First-principles data

| Formula | Symmetry | System | Theory | Remark | Theoretical E$_g$ (direct) [eV] |
|---|---|---|---|---|---|
| scandium aluminum nitride Sc$_5$AlN$_6$ | R3 | in the unit cell of Ga$_5$AlN$_6$ | DFT-PBEsol | - | 3.243 |
| lithium tantalum vanadium oxide Li$_2$TaVO$_6$ | C2/m | in the unit cell of Li$_2$TaNbO$_6$ | DFT (LDA) | doubtful | 1.558 |
| lanthanum scandium aluminum oxide LaScAl$_2$O$_6$ | I$\bar{4}$2m | - | DFT (r2SCAN) | - | 3.470 |
| ordered InTe0.125S0.125Se0.75 | P3m1 | - | r2SCAN+rVV10 | - | 0.682 |
| beryllium cadmium mercury telluride BeCd$_2$HgTe$_4$ | Pm | +1.5% biaxial (010) strain at constant perpendicular cell length | AM05 | - | 0.538 |
| Sn3MgO4 | P4mm | - | PBE+D3(BJ) | - | 1.841 |
| Be$_4$SeS$_3$ | P$\bar{4}$3m | - | HSEsol | - | 3.408 |
| indium gallium aluminum oxide In$_2$GaAlO$_6$ | R3 | - | vdW-DF-cx | - | 1.898 |